First-principles data

With HSE06, we obtain for a Ge dangling bond (backed by two Si and one Ge) with added OH near the interface of SiO2 on relaxed Si0.5Ge0.5(001) (d_int = 0.9 Å (in Si0.5Ge0.5, from interface #1)) (remark: one site in one model; shallow levels aren't counted; a lower structure may be missing) a charge state stable throughout the band gap of Si0.5Ge0.5 of 0.00 e.